Calculations on Cr2MnRu (Pmmm) with r2SCAN meta-GGA yield a site moments (Mn) of 3.49 μB.
With r2SCAN meta-GGA, we obtain for Zr2Fe3Co (R-3m) a site moments (Zr) of -0.60 μB, a site moments (Fe) of 2.59 μB and a site moments (Co) of 1.69 μB.
Calculations on K2Ba2NpO6 (C2/m) with r2SCAN+U yield a site moments (Np) of 1.07 μB.
Calculations on Cs2RbCaF6 (Fm-3m) with r2SCAN meta-GGA yield a site moments (Rb) of 0.04 μB and a site moments (F) of 0.16 μB.
With r2SCAN+U, we obtain for Pb2MnAlO2(BO3)2 (P2_1/c) a site moments (Mn) of 3.30 μB.
With r2SCAN+U, we obtain for AgV(SO4)2 (C2/m) a site moments (V) of 1.58 μB.
Calculations on KCdMnCl6 (C2/c) with r2SCAN+U+rVV10 yield a site moments (Mn) of 3.79 μB.
Calculations on Hf5FeCo4 (P4/mmm) with r2SCAN meta-GGA yield a site moments (Fe) of 1.26 μB.
Calculations on Ce2ONSe (P3m1) with r2SCAN meta-GGA yield a site moments (N) of -0.06 μB and a site moments (Se) of -0.03 μB.
Calculations on Zr6IrSn (Pm-3) with r2SCAN meta-GGA yield a site moments (Zr) of 0.04 μB.
Calculations on KTl2PuCl6 (P2_1/c) with r2SCAN+U yield a site moments (Pu) of 4.72 μB.
With r2SCAN+U, we obtain for NbW3(PO4)6 (P1) a site moments (Nb) of 0.03 μB.
Calculations on Tl3Cr2ZrSe6 (C2/m) with r2SCAN+rVV10 yield a site moments (Cr) of 3.12 μB and a site moments (Zr) of 0.06 μB.
Calculations on Sr2CoFeO6 (Cmmm) with r2SCAN+U yield a site moments (Co) of 2.49 μB and a site moments (Fe) of 3.35 μB.
Calculations on Zr2Fe7 (C2/m) with r2SCAN meta-GGA yield a site moments (Zr) of -0.58 μB.
With r2SCAN meta-GGA, we obtain for W2NiPt8 (C2/m) a site moments (Ni) of 0.94 μB.
Calculations on Fe2MnAl (P4mm) with r2SCAN meta-GGA yield a site moments (Mn) of 3.33 μB and a site moments (Al) of -0.13 μB.
With r2SCAN meta-GGA, we obtain for LaY2Mg3 (P4/mmm) a site moments (La) of -0.09 μB and a site moments (Y) of 0.05 μB.
Calculations on Sr5Zn2Al (I4/mcm) with r2SCAN meta-GGA yield a site moments (Al) of -0.11 μB.
Calculations on Fr5IrO6 (C2/m) with r2SCAN meta-GGA yield a site moments (Ir) of 0.76 μB.
Calculations on BaLa2P (R-3m) with r2SCAN+rVV10 yield a site moments (Ba) of 0.20 μB and a site moments (La) of 0.09 μB.
With r2SCAN+U, we obtain for KMgPuCl6 (P-31c) a site moments (Pu) of 4.72 μB.
Calculations on Cs3Pu2Cl9 (R-3c) with r2SCAN+U yield a site moments (Pu) of 4.66 μB.
With r2SCAN meta-GGA, we obtain for Mn2Co2Pd2GaAl (P-4m2) a site moments (Co) of 1.46 μB, a site moments (Pd) of 0.24 μB, a site moments (Ga) of -0.08 μB and a site moments (Al) of -0.09 μB.